Calculated properties

Crystal & Space group & Case & Functional & Remark & Result \\
\hline
HfO$_2$ & Pca2$_1$ & In dopant on a Hf site (In$_\text{Hf}$), charge 0, spin 1/2, about C1 symmetry, nucleus: O with 3 Hf at 2.10 to 2.22 Å and 1 O at 2.32 Å, 2.32 Å from the atom with the most spin & r²SCAN on HSE06 geometries & a lower, rearranged state exists; the electron may be partly the host's own & eQV_zz/h at the ¹⁷O nucleus -5.41 MHz; net spin within the atom's Voronoi cell 0.390 electrons \\
the gas-phase protolysis TaI5 + HN(CH3)2 → Ta(N(CH3)2)I4 + HI & - & - & PBE0-D3(BJ)//ωB97X-D3(BJ) & the same calculation in ωB97M-V missed its lab check on transition metals' reaction enthalpies & enthalpy of reaction at 298 K -7.2 kJ/mol \\